Computed values

With LAK on r²SCAN geometries, we obtain for a Ga atom (bonded to 4 O; 3.48 Å from the defect) at an O vacancy (charge 0; the missing O was bonded to 1 In, 1 Ga and 2 Zn; nearest metals In at 1.5 Å, Zn at 2.2 Å, Zn at 2.3 Å, Ga at 2.7 Å and Zn at 3.5 Å) in amorphous In-Ga-Zn oxide (In:Ga:Zn = 1:1:2) (remark: such values missed their lab check; a learned potential made the glass) a C_Q(⁷¹Ga) of 24.6 MHz.
With DD-PBE0, we obtain for a peroxy linkage formed by self-trapped holes (charge state +2) in an amorphous oxide of In and Ga in the atomic ratio 1:1 (in the few-Å vicinity of a VBM O atom, initially threefold coordinated (Ga 1.82 Å, Ga 1.88 Å, In 2.26 Å), electron chemical potential at the CBM, w.r.t. the pristine film) (remark: a learned potential made the glass; not checked against measurements, and a related check on crystals missed; one site in one model) a defect formation energy, q = +2 of 4.59 eV.
Calculations on gas-phase fragmentation of the MnOBr⁻ anion to Br⁻ and neutral MnO with ωB97M-V//ωB97X-D3(BJ) (remark: not checked against measurements) yield a fragmentation energy at 0 K of 2.65 eV.
Calculations on B on Ga's site next to Zn on Ga's site in wurtzite GaN (space group P63mc) (charge -1, C1 symmetry) with PBEsol at r²SCAN's lattice yield a shortest B–N bond length at the defect of 1.605 Å.
With rev-vdW-DF2, we obtain for phenol adsorbed on bare Mo(110) (coverage 0.89 per nm², intact) a shortest C_ads–Mo_surf bond distance of 2.21 Å.
Calculations on a Ga atom (neighbours O at 1.84, 1.86, 1.96 and 1.99 Å; nearest metal Zn at 2.58 Å; 1.98 Å from the defect) at an O vacancy (charge +1; the missing O was bonded to 1 Ga and 2 Zn; nearest metals Zn at 1.5 Å, Ga at 2.0 Å, Zn at 2.8 Å, Ga at 3.0 Å and Zn at 3.1 Å) in amorphous gallium-zinc oxide (2:1 Ga:Zn) with LAK on r²SCAN geometries (remark: a learned potential made the glass; this form is never the stable one in HSE06) yield a s-projected atomic spin population (PAW sphere) of 0.035 electrons, a spin-up minus spin-down p occupancy of the atom's PAW sphere of 0.066 electrons and an on-site d spin population (PAW sphere) of 0.018 electrons.
Calculations on the reaction O-H* + O-GaMe2* → (O)2GaMe* + CH4 (later ligand exchange; following O-H* + GaMe3 → O-GaMe2* + CH4; the grafted Ga is bonded to one O and one OH of the surface) on OH-terminated α-Al2O3(0001) with a bridging-OH coverage of 15.3 per nm² (lateral cell area of 1.37 nm²) with HSE06-D3(BJ)//r²SCAN+rVV10 (remark: r2SCAN+rVV10 missed its lab check on barriers) yield an activation energy of 1.38 eV and a backward barrier from the adsorbed products of 1.94 eV.
Calculations on the gas-phase reaction MoO2Br2 + SiH(OSiH3)3 → Mo(OSi(OSiH3)3)(OH)Br2 (second reactant: a molecular model of a hydride; surface modeled: silica) with ωB97M-V//ωB97X-D3(BJ) yield an Eckart-barrier tunneling enhancement factor at the highest saddle point of the singlet route at 100 °C of 2.5, an Eckart-barrier tunneling enhancement factor at the highest saddle point of the singlet route at 200 °C of 1.7, an Eckart-barrier tunneling enhancement factor at the highest saddle point of the singlet route at 300 °C of 1.4 and an Eckart-barrier tunneling enhancement factor at the highest saddle point of the singlet route at 400 °C of 1.3.
Calculations on gaseous NiCl(NH2) (name: amidochloronickel) with ωB97M-V without VV10//ωB97X-D3(BJ) yield an electric dipole moment of 3.69 D.
Calculations on the reaction N2* → 2 N* on Si-terminated tetragonal MoSi2(112) precovered with 16.9 Si per nm² (1.24 nm² cell) with harmonic transition-state theory on r²SCAN+rVV10//rev-vdW-DF2 (remark: the same calculation in rev-vdW-DF2 missed its lab check on clean surfaces' barriers; the surface itself rearranges; the layer rearranges into a lower form than its reference; the layer has a lower arrangement that the search missed; counts from the reactant's rearranged layer) yield a log10 of the forward rate coefficient in s⁻¹ at 200 °C of 3.5, a log10 of the forward rate coefficient in s⁻¹ at 300 °C of 4.5, a log10 of the forward rate coefficient in s⁻¹ at 400 °C of 5.1 and a lg(k_rev/s⁻¹) at 300 °C, site-normalised, unit coverages of -5.5.
Calculations on P dopant on the N sublattice at the (10-10)-plane 180° domain wall in wurtzite AlN (zigzag-type IDB*, defect charge state 0, defect coverage of one per 93 Å² of wall) with PBEsol on r²SCAN+rVV10 geometries (remark: not checked against measurements) yield a trapping energy of the defect at the domain wall, positive if attractive of 0.027 eV and an absolute difference in defect energy between the two domains of 0.000 eV.
Calculations on a Zn atom (bonded to 5 O at 2.00 to 2.27 Å) (the lower in coupling of 2 such) in a-InGaZnO4 at a low density of 5.24 g/cm³ (melt-quench model no. 6, without defects) with r²SCAN with semicore states (remark: such values missed their lab check; a learned potential made the glass) yield a C_Q (e²qQ/h) of ⁶⁷Zn of -11.0 MHz.
With r²SCAN+rVV10, we obtain for adsorbed BCl3 on bare Ir(111) (molecular adsorption, coverage 0.98 nm⁻²) (remark: at best metastable, as a reacted form is lower in r2SCAN+rVV10) a net charge of the adsorbed species by Bader partitioning of -0.25 e and an adsorbate-induced work-function shift, Δφ of 0.01 eV.
With ωB97M-V//ωB97X-D3(BJ), we obtain for the gas-phase dissociation TiF4(thf)⁺ (in loosely held pieces) → TiF3(thf)⁺ + F (thf: tetrahydrofuran) (remark: not checked against measurements) a fragmentation energy at 0 K of 2.32 eV.
With PBE0-D3(BJ)//ωB97X-D3(BJ), we obtain for the gas-phase reaction e + AsH(CF3) → CF3⁺ + AsH + 2e (remark: not checked against measurements) an E_th (thermochemical, 0 K) of 11.52 eV.
With rev-vdW-DF2, we obtain for dissociation of adsorbed SiHF3 into SiF3* and H* on Si-terminated Mo3Si(110) (remark: not checked against measurements) a reaction energy for separately adsorbed reactants and products of 0.00 eV.